Calculated properties

formula & symmetry & case & functional & remark & result \\
\hline
amorphous TiO2 with 4.1 OH per nm² & - & reaction BuSH → SBu* + H* (by S-H scission; BuSH = butanethiol), 1.46 nm² cell, gas at 10 Pa & transition-state theory on rev-vdW-DF2//r2SCAN+rVV10 & this method missed its lab check on sticking probabilities; one patch of a glass that a learned potential made; with estimated vibrations & log10 of the rate constant of the reaction from the adsorbed state in s⁻¹ (250 °C) 9.0 \\
amorphous gallium zinc oxide with an atomic Ga:Zn ratio of 2:1 & - & Ga atom (bonded to 5 O; 3.70 Å from the defect) at interstitial H (charge -1; as H on metal; nearest metals Zn at 1.6 Å, Zn at 1.7 Å, Zn at 2.4 Å, Zn at 2.8 Å and Ga at 3.5 Å) & HSE06 on r2SCAN geometries & such values missed their lab check; a learned potential made the glass; usually not the lowest form at this charge; includes a lasting rearrangement of the glass & quadrupole coupling C_Q of ⁷¹Ga -13.8 MHz \\
gallium(III) nitride (GaN) & - & As on the N site, minimum-energy configuration at every charge state & DFT-r2SCAN & not checked against measurements & relaxation volume (charge 0) 17.3 Å³; slope of the formation energy with tensile biaxial strain in the (001) plane (charge 0) -314 meV/%; slope of the formation energy with tensile strain under uniaxial stress along [100] (charge 0) -106 meV/% \\
4-atom gold nucleus on the clean AlN(10-10) surface & - & adsorbed without reacting with the surface & r2SCAN+rVV10 & this method missed its lab check; a larger cell may hold a lower, longer shape & energy of the heaped or upright form less the flat-lying form 0.16 eV \\
o-Hf₀.₅Zr₀.₅O₂(100) on a-SiO₂ & - & O atom (bonded to 2 Zr at 2.03 to 2.09 Å and 1 Hf at 2.23 Å; 2.2 Å from the defect's centre; 2.8 Å into the orthorhombic Hf0.5Zr0.5O2 from the interface) at an O vacancy (charge +2; 1.8 Å into the orthorhombic Hf0.5Zr0.5O2 from the interface) in a stack & HSE06 ΔSCF & atoms' shifts narrowly missed their lab check; one small model of the interface; the alloy is an ordered stand-in & core-level O 1s binding-energy shift (relative to the same atom without the defect) 0.97 eV \\
Si dangling bond backed by two O and one Si near the SiO₂/Si(111) interface & - & z = 1.4 Å into amorphous SiO₂, with z = 0 at interface 1 & HISS & one site in one model; the same calculation in HSE06 missed its lab check & effective correlation energy U (charge 0) 1.23 eV \\
HfSiO4 & I41/amd & interstitial W, in the lowest form on its migration path & DFT-r2SCAN & not checked against measurements & relaxation volume (charge +2, Fermi level at the valence band top) 13.4 Å³; relaxation volume (charge +2, Fermi level at the conduction band bottom) 21.3 Å³ \\
single Pt atom on suspended h-BN monolayer with a tetravacancy centred on one N whose 6 edge atoms are substituted by O & - & in its adsorbed configuration & r2SCAN+rVV10 & this method missed its lab check & distance from the sheet's mid-plane 1.91 Å \\
fluorine-passivated α-Al₂O₃(0001) with 10.2 fluorine atoms per nm² & - & reaction Al* + 3 F* + 3 SiCl4(g) → Al vacancy + AlCl3(g) + 3 SiFCl3(g) at a top Al atom (originally bonded to 3 F and 3 O), reconstructed surface, 1.37 nm² cell & r2SCAN+rVV10 & this method missed its lab check on which materials etch; the starting site has a lower form; the surface has many rebuilt forms, and lower ones may exist & overall reaction energy per atom removed 3.77 eV \\
WSi2 & - & (1 1 -1) surface, C11b structure, unreconstructed, vicinal to (110), third lowest-energy edge termination in PBEsol at midway chemical potentials, whose least coordinated atom is W with 5 neighbours, with 1 fewer Si atom per period than the crystal and its terraces would have & r2SCAN+rVV10 on rescaled PBEsol geometries & not checked against measurements & surface energy (chemical potentials midway between the pure elements' limits) 3.38 J/m2 \\
Pb2ZrTiO6 & R3m & Cr on Zr's site & DD-RSH-CAM & a charge may not be stable; this method missed its lab check on levels & zero phonon line (electron capture at charge 0) 3.87 eV; relaxation energy (electron capture at charge 0) 1.46 eV; mean phonon energy (electron capture at charge 0) 78 meV; classical barrier to nonradiative capture (electron capture at charge 0) 0.99 eV; emission peak if radiative (electron capture at charge 0) 2.40 eV; emission width at 300 K (electron capture at charge 0) 0.84 eV \\
amorphous InGaZnO4 (cooled at 3 K/ps) & - & Ga atom (bonded to 4 O at 1.83 to 1.89 Å), defect-free, quenched sample 8 & LAK on r2SCAN geometries & such values missed their lab check; a learned potential made the glass & quadrupole coupling C_Q of ⁷¹Ga -19.1 MHz \\
H interstitial near the SiO₂/4H-SiC(1-100) interface & - & 2.0 Å into the 4H-SiC from interface 1, bonded to 1 C + 1 Si at charge +1, bonded to 1 C at charge -1, Fermi level at the VBM of 4H-SiC, against H2 molecules & DFT-r2SCAN & one site in one model; not checked against measurements & formation energy (charge +1) 0.70 eV; formation energy (charge 0) 2.12 eV; formation energy (charge -1) 3.30 eV \\
SrNi₂P₄ & Fddd & r2SCAN-optimized geometry with lattice parameters a < b < c & LAK + Boltzmann transport with a constant mean free path & the same calculation in r2SCAN missed its lab check & apparent carrier density from the size of the mean Hall coefficient at 295 K 6.08 ×10²² cm⁻³; Hall mobility at 295 K per nm of mean free path 0.403 cm²/(V s) \\
dissociation of adsorbed Zn(C₂H₅)F into adsorbed Zn(C₂H₅) and F on W(110) & - & - & optB88-vdW//rev-vdW-DF2 & this method puts whole depositions too far uphill; an adsorbate has partly split & reaction energy (each species adsorbed separately) -0.15 eV \\
B adsorbed on Ni/Si-terminated NiSi(111) & - & axes b < a < c, 1.3 B atoms/nm², most stable site & RPBE on rescaled rev-vdW-DF2 geometries & the same calculation in rev-vdW-DF2 missed its lab check on pure metals & adsorption energy (B taken from gaseous BH3 minus 3/2 H2, negative if exothermic) -0.80 eV \\